According to r²SCAN, the (101) face of SmPdGa intermetallic (No. 62) (Sm termination above Pd, Sm and Ga) has a work function of 3.05 eV.
At the r²SCAN level, the (010) face of YFe6Ga6 intermetallic (No. 71) (Ga termination above 6 Fe) shows a work function of 4.68 eV.
At the r²SCAN level, the (103) face of Ni2Pt3Zn intermetallic (No. 123) (Ni2Pt3Zn termination above Ni2Pt3Zn) shows a work function of 4.97 eV.
According to r²SCAN, the (10-11) face of strontium lanthanum zinc silicide SrLaZn2Si2 (No. 164) (Zn termination above Si) has a work function of 3.52 eV.
According to r²SCAN, the (111) surface of Fe3PtN (Pm-3m) (ending in Fe3Pt over N) has a work function of 4.93 eV.
At the r²SCAN level, the (20-1) face of tantalum niobium carbide TaNb5C4 (No. 12) (a half layer of Nb termination above 2 C) shows a work function of 3.55 eV.
According to r²SCAN, the (110) surface of FeGe2 (Fm-3m) (ending in FeGe2 over FeGe2) has a work function of 4.55 eV.
At the r²SCAN level, the (001) face of Fe6GaAl intermetallic (No. 123) (2 Fe termination above FeAl) shows a work function of 4.59 eV.
At the r²SCAN level, the (110) face of barium niobium oxide BaNb5O8 (No. 83) (O (out of NbO2) termination above NbO (out of NbO2), NbO2 and BaNb) shows a work function of 4.19 eV.
According to r²SCAN, the (210) face of tantalum cobalt germanide TaCoGe (No. 62) (Ge termination above Ta) has a work function of 4.64 eV.
According to r²SCAN, the (100) face of TaNb3Ru4 intermetallic (No. 123) (4 Ru termination above TaNb3) has a work function of 3.97 eV.
At the r²SCAN level, gamma-Sn3N4(100) (a half layer of Sn termination above 2 N) shows a work function of 5.37 eV.